D019 Ti3In (P63/mmc) / LDA (remark: doubtful: the average over energy may be far from the value at the Fermi level itself, and can even change the other way) / DOS within ~0.4 eV of EF: 1.212 states/eV per atom
hexagonal Ta3WN4 (P-6m2), O_N (next to 3 Ta and 3 W), 25% O-doped / LDA / DOS within ~0.4 eV of EF: 0.301 states/eV per atom
trigonal SnGe5 (P3m1), Mn_Sn, 1 of 4 replaced / LAK (remark: doubtful) / DOS within ~0.4 eV of EF: 0.143 states/eV per atom / spin polarization near the Fermi level: 25.47 %
trigonal MgCd (P3m1), In_Cd (site 2 of 3), 8.33% In-doped, under +1.5% (0001) epitaxial strain / PBE / DOS within ~0.4 eV of EF: 0.376 states/eV per atom
hexagonal CaMg4Hf (P-6m2), Y_Ca, 25% Y-doped / TPSS / DOS within ~0.4 eV of EF: 1.000 states/eV per atom
rhombohedral PdIn (R-3m), Sn_In, 1 of 16 replaced / WC / DOS within ~0.4 eV of EF: 0.392 states/eV per atom
Ti2CGe MAX phase, Si_C, 25% Si-doped / AM05 / DOS within ~0.4 eV of EF: 0.538 states/eV per atom
monoclinic TiWAl6 (C2/m) / LAK / DOS within ~0.4 eV of EF: 0.223 states/eV per atom
trigonal In2GaP2Bi (P3m1) / LDA / DOS within ~0.4 eV of EF: 0.071 states/eV per atom
anti-NiAs-type NbN / PBEsol / DOS within ~0.4 eV of EF: 0.217 states/eV per atom
trigonal Hf2S2SeTe (P3m1) / rev-vdW-DF2 (remark: doubtful) / DOS within ~0.4 eV of EF: 0.201 states/eV per atom
rhombohedral Ti2CN (R-3m), neutral C_i, 28 atoms/cell / WC / DOS within ~0.4 eV of EF: 0.314 states/eV per atom
hexagonal CSi5 (P-6m2), As_Si (site 5 of 5), 1 of 30 replaced / PBEsol / DOS within ~0.4 eV of EF: 0.184 states/eV per atom
ZrTi2VC2N2 (P2/m) / PBE / DOS within ~0.4 eV of EF: 0.416 states/eV per atom / Ti3VC2N2–Zr3VC2N2 mixing energy (R-3m endmembers as reference): 42.96 meV atom⁻¹
rock-salt TiN (Fm-3m), O substituting for N, 1 in 16 / PBEsol / DOS within ~0.4 eV of EF: 0.398 states/eV per atom
Cd2SSe (R-3m) / r2SCAN / DOS within ~0.4 eV of EF: 0.168 states/eV per atom